First-principles data

[r2SCAN+D3(BJ)] TaMoS3Te (#156), (0001)-plane biaxial strain: -2% (remark: doubtful: two programs disagree under rVV10): D(E) averaged from about 0.2 eV below to about 0.2 eV above EF = 0.371 states/eV per atom, highest spin magnetic moment among all atomic sites = 0.363 μB, total energy per atom referenced to zero strain = 10.19 meV/atom
[r²SCAN] VPd (#10): volume per atom = 13.9 Å3/atom